{"compound": "tetragonal LiOH (001)/cubic C (100)", "method": "r2SCAN+rVV10", "work of separation (WoS) [J/m^2]": 0.31, "shortest distance across the interface [Å]": 2.51, "dipole-induced potential shift at the interface [eV]": -0.59}
{"compound": "orthorhombic ZrO2 (110)/cubic CdS (110)", "method": "r2SCAN+rVV10", "work of separation (WoS) [J/m^2]": 0.89, "shortest distance across the interface [Å]": 2.17, "dipole-induced potential shift at the interface [eV]": -1.03}
{"compound": "cubic Al (100)/hexagonal SrCuAs (10-10)", "method": "r2SCAN+rVV10", "remark": "this method failed a lab check: work of separation", "work of separation (WoS) [J/m^2]": 1.30}
{"compound": "cubic CoSi2 (110)/cubic AlP (110)", "method": "r2SCAN+rVV10", "remark": "this method failed a lab check: work of separation", "work of separation (WoS) [J/m^2]": 2.21}
{"compound": "Ag (111) in contact with Li2CO3 (001)", "method": "r2SCAN+rVV10", "remark": "this method failed a lab check: a work of adhesion's change between two substrates", "interfacial cleavage energy [J/m^2]": 0.41, "adhesion energy Wad (capped at twice the metal's surface energy) [J/m^2]": 0.41, "θc [°]": 132}
{"compound": "P6/mmm HfB2(0001) on R-3m Bi2Se3(0001)", "method": "r2SCAN+rVV10", "remark": "this method failed a lab check: work of separation", "work of separation (WoS) [J/m^2]": 3.02}
{"compound": "Fm-3m PbSe(111) on P63/m Si3N4(10-10)", "method": "r2SCAN+rVV10", "work of separation (WoS) [J/m^2]": 1.51, "shortest distance across the interface [Å]": 2.21, "dipole-induced potential shift at the interface [eV]": -2.02}
{"compound": "Nb2AgTe4 bilayer", "method": "r2SCAN+rVV10", "remark": "this method failed a lab check: work of separation", "reversible work of separation per unit interface area [J/m^2]": 0.459}